| Formula | Space group | Functional | Remark | Result |
|---|---|---|---|---|
| SrAuO2 | #51 | r2SCAN | has imaginary modes; may be too low, without LO-TO splitting | highest phonon frequency ω_max 571 cm^-1 |
| CuAl2AsSe2 | #119 | r2SCAN | - | highest phonon frequency ω_max 408 cm^-1; frequency of the highest longitudinal optical (LO) mode at the Γ point 408 cm^-1; mean vibrational frequency 204 cm^-1; Debye characteristic temperature from the first moment of the phonon spectrum 391 K; width of the widest forbidden frequency range between phonon bands 102 cm^-1; vibrational zero-point energy 37.9 meV/atom |
| Ba2SnSb2 | #36 | r²SCAN+rVV10 | may be too low, without LO-TO splitting | highest phonon frequency ω_max 166 cm^-1 |
| U4Re7Si6 | Im-3m | r2SCAN | - | highest phonon frequency ω_max 376 cm^-1; mean vibrational frequency 203 cm^-1; Debye characteristic temperature from the first moment of the phonon spectrum 390 K; width of the widest forbidden frequency range between phonon bands 129 cm^-1; vibrational zero-point energy 37.8 meV/atom; isochoric specific heat capacity (298 K) 0.159 kJ/(kg K) |
| PrCoSi | P4/nmm | r²SCAN+rVV10 | - | highest phonon frequency ω_max 367 cm^-1; mean vibrational frequency 210 cm^-1; Debye characteristic temperature from the first moment of the phonon spectrum 403 K; width of the widest forbidden frequency range between phonon bands 77 cm^-1; vibrational zero-point energy 39.1 meV/atom; isochoric specific heat capacity (298 K) 0.297 kJ/(kg K) |
| Cu(O2)F | #20 | r²SCAN+rVV10 | may be too low, without LO-TO splitting | highest phonon frequency ω_max 1192 cm^-1 |
| YTiO3 | #9 | r²SCAN+U | - | highest phonon frequency ω_max 732 cm^-1; mean vibrational frequency 347 cm^-1; Debye characteristic temperature from the first moment of the phonon spectrum 665 K; width of the widest forbidden frequency range between phonon bands 9 cm^-1; vibrational zero-point energy 64.5 meV/atom; isochoric specific heat capacity (298 K) 0.526 kJ/(kg K) |
| magnesium metavanadate | #12 | r2SCAN | - | highest phonon frequency ω_max 1066 cm^-1; frequency of the highest longitudinal optical (LO) mode at the Γ point 1066 cm^-1; mean vibrational frequency 415 cm^-1; Debye characteristic temperature from the first moment of the phonon spectrum 795 K; width of the widest forbidden frequency range between phonon bands 20 cm^-1; vibrational zero-point energy 77.1 meV/atom |
| MgInAlS4 | #82 | r2SCAN | - | highest phonon frequency ω_max 486 cm^-1; frequency of the highest longitudinal optical (LO) mode at the Γ point 486 cm^-1; mean vibrational frequency 244 cm^-1; Debye characteristic temperature from the first moment of the phonon spectrum 468 K; width of the widest forbidden frequency range between phonon bands 19 cm^-1; vibrational zero-point energy 45.3 meV/atom |
| K2LiMnO4 | #12 | r²SCAN+U | - | highest phonon frequency ω_max 873 cm^-1; frequency of the highest longitudinal optical (LO) mode at the Γ point 870 cm^-1; mean vibrational frequency 324 cm^-1; Debye characteristic temperature from the first moment of the phonon spectrum 622 K; width of the widest forbidden frequency range between phonon bands 239 cm^-1; vibrational zero-point energy 60.3 meV/atom |
| Zn2GeSiN4 | P21 | r2SCAN | - | highest phonon frequency ω_max 951 cm^-1; frequency of the highest longitudinal optical (LO) mode at the Γ point 951 cm^-1; mean vibrational frequency 457 cm^-1; Debye characteristic temperature from the first moment of the phonon spectrum 877 K; width of the widest forbidden frequency range between phonon bands 11 cm^-1; vibrational zero-point energy 85.0 meV/atom |
| monolithium phosphate | #33 | r2SCAN | - | highest phonon frequency ω_max 3289 cm^-1; frequency of the highest longitudinal optical (LO) mode at the Γ point 3289 cm^-1; mean vibrational frequency 789 cm^-1; Debye characteristic temperature from the first moment of the phonon spectrum 1513 K; width of the widest forbidden frequency range between phonon bands 1336 cm^-1; vibrational zero-point energy 146.7 meV/atom |